Compound & Symmetry & System & Method & Remark & Result \\
\hline
α-Al2O3 & R-3c & La on Al's site next to Zr on Al's site, charge -1, spin 1, about C1 symmetry, nucleus: O with 2 Al at 1.73 to 1.82 Å, 1 Zr at 2.09 Å and 1 La at 2.40 Å, 2.09 Å from the atom with the most spin & PBEsol on HSE06 geometries & - & isotropic ¹⁷O hyperfine coupling a 3.82 MHz; axial ¹⁷O hyperfine coupling b (A∥ = a + 2b) 1.32 MHz; quadrupole coupling eQVzz/h of ¹⁷O -1.90 MHz; net spin on the atom (in its Voronoi cell) 0.094 electrons \\
monoclinic O₂Zr & P2₁/c & Cl–Sc defect pair (Cl_O–Sc_Zr), charge +1, spin 1/2, on the O site with 3 Zr at a mean 2.09 Å, about C1 symmetry, nucleus: O with 4 Zr at 2.16 to 2.27 Å, 2.82 Å from the atom with the most spin & r2SCAN on HSE06 geometries & this charge is never the stable one; in a test radical the isotropic part was over 25% off the all-electron value & isotropic ¹⁷O hyperfine coupling a -5.46 MHz; axial ¹⁷O hyperfine coupling b (A∥ = a + 2b) -4.42 MHz \\